compound	space group	functional	B0 [GPa]
C22H12N6NiS4	P-1	r²SCAN+rVV10	15